formula, space group, case, theory, remark, result
Pb2FeNbO6, "I4/mmm, no. 139", "Bi-on-Pb substitution, site fraction 1/6", PBEsol+DMFT, not the ground state, largest long-lived d-shell local moment in the paramagnetic state 4.704 μ_B; max. d-shell μ_inst 4.732 μ_B
K2Ir2Te3Se, Cm, -, DFT (r2SCAN), -, ΔE_f -0.66 eV per atom
InLaSe3, "P21/m, no. 11", -, DFT (r2SCAN), -, CBM effective mass 0.29 m0
Tc2P3, -, "(100) film, about 10 Å thick, with As for the outermost P", DFT (r2SCAN), -, vacuum work function 5.06 eV
Ag2BrCl3, Pm, "sheet, 2 layers", rVV10, -, cleavage energy 0.33 J/m²
KNaLi2Ti2Cr2Se8, "C2/m, no. 12", -, MS0, -, largest atomic spin magnetic moment 3.058 μ_B
(1 0 1) Ti3FeIr2 surface, "P4/mmm, no. 123", 5.6 Å slab, DFT (r2SCAN), -, avg. NN distance r_NN 2.442 Å; slab thickness d between the centres of the outermost atoms 4.648 Å; shortest interatomic distance d_min 2.269 Å
TiNbSi2As2, P4mm, "Mn substituting for Ti, 1 in 4", DFT-PBEsol, -, substitution energy E_sub 1.95 eV